First-principles data

crystal & space group & case & theory & remark & result \\
\hline
Cs2SnBr6 & Fm-3m & - & rVV10 & - & electron band mass 0.27 mₑ \\
Cu₃Fe & No. 225 & - & GGA-PBE & - & ΔEf 0.17 eV per atom \\
Ba₂ZrPbO₆ & No. 123 & uniaxial strain ∥ [001]: +2% & GGA-PBEsol & - & cell volume per atom 15.3 A^3/atom \\
SnNbH₄ & No. 166 & - & PET-OMat-S (machine-learned potential) & - & elastic constant C44 2.94 GPa \\
ordered MgSe₀.₇₅Te₀.₂₅ & No. 156 & - & WC & - & electron band mass 0.19 mₑ \\
Ni2Cu3 & C2/m & -1.2% biaxial strain in the (001) plane & GGA-PBE & - & unit-cell parameter a 7.860 Å; unit-cell parameter b 3.548 Å; lattice parameter c 5.610 Å; calculated density 9.023 g/cc; mean nearest-neighbour distance 2.492 Å; shortest Cu–neighbor distance in the first coordination shell 2.496 Å \\
ordered CdSe₀.₈Te₀.₂ & No. 12 & - & GGA-PBEsol & - & calculated density 7.215 g/cc; mean nearest-neighbour distance 2.768 Å; unit-cell parameter a 13.43 Å; unit-cell parameter b 3.995 Å; lattice parameter c 9.923 Å; ∠(a, c) of the conventional cell 119.6 deg \\
calcite-type NiCO₃ & - & - & GGA-PBEsol & doubtful & electron band mass 5.31 mₑ \\